Calculated properties

Task: estimate the r2SCAN+rVV10 result for Zn23TiSe24 in P3m1.
Answer: calculated density 5.27 g/cm3, energy relative to the most stable decomposition products 25 meV/atom and cohesive energy per atom 3.07 eV/atom

Task: estimate the r2SCAN+rVV10 result for Gd3NTe3 in P2_1/c, no. 14.
Answer: calculated Eg 1.4 eV

Task: estimate the optB86b-vdW result for FIPbSeSr in P4/nmm, no. 129.
Answer: calculated density 6.01 g/cm3 and energy relative to the most stable decomposition products 42 meV/atom

Task: estimate the LDA result for the Cu-Au-Al compound CuAu2Al2 in P-3m1, no. 164.
Answer: shear modulus G 32 GPa and Young modulus 87 GPa

Q: What does HSE06+D3 give for Bi4CuMg2NiSm2 in Pmm2, no. 25 (remark: 4f levels left out)?
A: The calculated Eg is 0.0 eV.

Q: What does r2SCAN give for Ta2ReCoAl2 in C2/m?
A: The calculated Eg is 0.0 eV.

Task: estimate the r2SCAN result for BiGaO3 in I4/m.
Answer: shear modulus G 32 GPa and Young modulus 82 GPa

Task: estimate the r2SCAN+rVV10 result for ordered Mg0.5Zn0.5Se in Pmn2_1, no. 31.
Answer: shear modulus G 22 GPa and Young modulus 59 GPa

Task: estimate the r2SCAN+D4 result for Sc6NbTe7I7 in R32 (remark: the magnetic order is undecided).
Answer: maximum magnetic moment on an individual atom 1.33 μB, saturation magnetization 0.03 T and E(lowest non-FM order) − E(FM) 0.0 meV per magnetic atom

Q: What does rev-vdW-DF2 give for OSeSi in Pnma, no. 62?
A: The calculated density is 3.35 g/cm3 and the energy relative to the most stable decomposition products is 73 meV/atom.

Task: estimate the r2SCAN result for calcium tin fluoride (CaSn3F12) in C2/m, no. 12.
Answer: cell volume per atom 18 Å^3/atom

Q: What does r2SCAN give for barium iron scandium sulfide (BaFe8Sc15S32) in R-3m, no. 166?
A: The cell volume per atom is 21 Å^3/atom.

Q: What does HSE06 without dispersion (on r2SCAN+rVV10's structures) give for F2Nb5S8 in R3m, no. 160 (scheme: MBD-FI, parts: layers)?
A: The exfoliation energy (HSE06, no vdW correction) is -1.3 meV Å⁻².

Q: What does r2SCAN give for the (100) surface plane of Ta-Tc-Sn compound TaTc24Sn4 in I-43m, no. 217?
A: The work function φ is 4.3 eV.

Task: estimate the r2SCANh result for PtIn14Ge6S28 in P-1.
Answer: ΔEf -0.6 eV/atom

Q: What does HSE06 give for As2Pt2RuSb2Te2 in Pbca, no. 61?
A: The calculated smallest direct gap is 0.58 eV and the calculated fundamental gap including spin–orbit effects is 0.36 eV.

Task: estimate the r2SCAN result for tantalum iron silicide (Ta27Fe24Si) in R-3m, no. 166.
Answer: calculated density 13.63 g/cm3, energy relative to the most stable decomposition products 1 meV/atom, cohesive energy per atom 6.50 eV/atom and DOS at EF 0.76 per eV per atom

Task: estimate the r2SCAN result for X2-O5Sc2Si.
Answer: stabilisation energy of the self-trapped hole relative to the delocalised hole 0.93 eV and self-trapped hole (STH) level above Ev 2.34 eV

Task: estimate the r2SCAN result for the (120) surface of Y7Ga16Sb in Amm2.
Answer: surface energy σ 0.9 J/m^2

Q: What does r2SCAN give for the Ni-Ru-Pt compound NiRu3Pt3 in Pnma, no. 62?
A: The shear modulus G is 105 GPa and the Young modulus is 280 GPa.

Q: What does r2SCAN give for a H_i center in GeN4Si2 in Fd-3m, no. 227 (remark: in a cell of 28 atoms)?
A: The binding energy of a single interstitial H atom is -3.53 eV and the ΔV_rel(H_i) is 3.0 Å3.

Q: What does r2SCAN+rVV10 give for ordered SnSb0.5As0.5 in R-3m, no. 166?
A: The cell volume per atom is 27 Å^3/atom.

Task: estimate the r2SCAN result for the Ni-Rh-Pt compound Ni3RhPt2 in C2/m, no. 12.
Answer: ΔEf -0.1 eV/atom

Q: What does r2SCAN give for silver magnesium oxide (Ag2MgO2) in P-3m1, no. 164?
A: The calculated density is 6.63 g/cm3, the energy relative to the most stable decomposition products is 299 meV/atom, the cohesive energy per atom is 3.60 eV/atom and the DOS at EF is 0.82 per eV per atom.

Q: What does r2SCAN give for NaCl-type GdN?
A: The ΔEf is -1.8 eV/atom.
In experiments on it, the formation enthalpy is -331 kJ/mol, or -1.72 eV/atom (rock salt).

Q: What does r2SCAN+rVV10 give for sodium aluminum telluride (NaAlTe2) in Fdd2, no. 43?
A: The cell volume per atom is 31 Å^3/atom.

Q: What does r2SCAN give for AgTiNbO5 in P21/m?
A: The calculated density is 4.93 g/cm3, the energy relative to the most stable decomposition products is 22 meV/atom and the cohesive energy per atom is 6.06 eV/atom.

Task: estimate the r2SCAN result for the (101) surface plane of lanthanum vanadium carbide (LaVC2) in Pnma, no. 62.
Answer: work function φ 2.1 eV

Q: What does r2SCAN+rVV10 give for Ca4Sc7HfZr4AsS23 in P1?
A: The cell volume per atom is 23 Å^3/atom.

Task: estimate the r2SCAN+rVV10 result for ScI in P4/nmm.
Answer: ΔEf -0.9 eV/atom

Q: What does r2SCAN, quasi-harmonic to first order give for chalcopyrite As2MgSi?
A: The thermal expansion coefficient along the c axis at 300 K calculated with r2SCAN is -2.8 ppm/K.

Q: What does r2SCAN+rVV10 give for Ba2PdO3 in Immm?
A: The net spin moment is 0.0 μ_B/atom.